Calculated properties

Y3In3Al2N8 in Cm by LDA => average volume per atom 12 Å³/atom